{"compound": "Na₂GeO₃", "space_group": "Cmc2₁, no. 36", "system": "300 K", "method": "DFT (r2SCAN)", "intragrain lattice thermal conductivity along a for a grain size of 100 nm [W m⁻¹ K⁻¹]": 2.9, "lattice thermal conductivity along the b axis within a single 100 nm grain [W m⁻¹ K⁻¹]": 3.2, "grain-interior phonon thermal conductivity parallel to c at 100 nm grain size [W m⁻¹ K⁻¹]": 4.5}